DFT-PBEsol predicts that HgAg2GeS2Te2 [No. 5] has a ΔH_f of -0.1 eV atom⁻¹.

PET-MAD-S 1.6 (machine-learned potential) predicts that AuAgIn4 [P4/mmm] has a ΔH_f of -0.2 eV atom⁻¹.

MACE-MPA-0 (machine-learned potential) predicts that SnIn2Pd3Cu3Sb [No. 6] has a ΔH_f of -0.2 eV atom⁻¹.

DFT (LDA) gives SnMgCa2BaSiO8 [No. 143] (remark: doubtful: it includes the strain energy of another functional's geometry) a ΔH_f of -3.1 eV atom⁻¹.

MACE-MPA-0 (machine-learned potential) predicts that GaRu2La2 [No. 15] has a ΔH_f of -0.4 eV atom⁻¹.

r²SCAN+D3(BJ) gives SbSe2 [No. 12] a ΔH_f of -0.2 eV atom⁻¹.

vdW-DF3-opt2 gives Nb3Te2Se4 [P1] (remark: doubtful: it includes the strain energy of another functional's geometry) a ΔH_f of -0.7 eV atom⁻¹.

DFT-PBEsol gives Bi2Ca2TeSe3Br2 [No. 8] a ΔH_f of -1.2 eV atom⁻¹.

r²SCAN+D3(BJ)-ATM predicts that TiBaO3 [No. 20] has a ΔH_f of -3.4 eV atom⁻¹. In experiments on TiBaO3 (P4mm), the formation enthalpy is -1659.8 kJ/mol, or -3.4405 eV/atom (298 K).

r²SCAN+rVV10 predicts that Ta2V4FeIr [Pm] has a ΔH_f of -0.2 eV atom⁻¹.

DFT-r2SCAN predicts that Sn2Sr2SeS3 [No. 8] has a ΔH_f of -1.5 eV atom⁻¹.

r²SCAN-L gives SnO2 [No. 182] a ΔH_f of -1.3 eV atom⁻¹. As measured, SnO2 (tetragonal, P42/mnm) has a formation enthalpy of -577.6 kJ/mol (298.15 K).